RuNiGe$_2$(001) slab in P2$_1$/m, 18.9 Å film by PBEsol → near-Fermi-level density of states (DOS, window half-width ≈ 0.2 eV) 0.404 states/eV per atom